Simulation summary

| Compound | Symmetry | Case | Method | Result |
|---|---|---|---|---|
| zirconium nitride (ZrN) | P6$_3$/mmc | neutral missing Zr atom, periodic cell with 36 atoms | optB88-vdW | density of states within about 0.4 eV of the Fermi level 0.287 states/eV per atom |
| ordered SnSe$_{0.5}$Te$_{0.5}$ | R$\bar{3}$m | (11$\bar{2}$0) slab, film 6.5 angstroms in thickness | r2SCAN | mean distance to the nearest neighbour 2.945 Å; distance between the film's outermost nuclei 4.351 Å; shortest distance between two atoms 2.849 Å |
| In9Ga3Se9TeS2 | P31m | - | MACE-MPA-0+D3(BJ) (machine-learned potential) | energy of formation -0.51 eV/atom |
| ordered Sn$_{0.5}$Ge$_{0.25}$Si$_{0.25}$O$_2$ | C2 | - | PBEsol | volume 16.1 Å³/atom |